First-principles data

According to DFT-r2SCAN, an isolated sheet of Bi₂S₃ has a mean 2D Young's modulus of 72.90 N/m.
At the DFT (LDA) level, an isolated sheet of LiO₄Br shows a mean 2D Young's modulus of 16.98 N/m.
According to PET-OMAD-S+D3(BJ) (machine-learned potential), a sheet of Sb2Se3 has a mean 2D Young's modulus of 45.09 N/m.
At the WC level, an isolated sheet of In₂SeS shows a mean 2D Young's modulus of 53.99 N/m.
According to DFT-PBEsol, an isolated sheet of CrGaS₂Cl₂ has a mean 2D Young's modulus of 80.25 N/m and a largest local spin magnetic moment μ_spin of 2.675 μ_B.
According to PET-MAD-S 1.6 (machine-learned potential), an isolated sheet of SnGeTe₄ has a mean 2D Young's modulus of 23.60 N/m.
According to DFT-PBE, an isolated sheet of GeSe has a mean 2D Young's modulus of 34.74 N/m.
At the MACE-MPA-0 (machine-learned potential) level, a sheet of ReSSe shows a mean 2D Young's modulus of 33.85 N/m.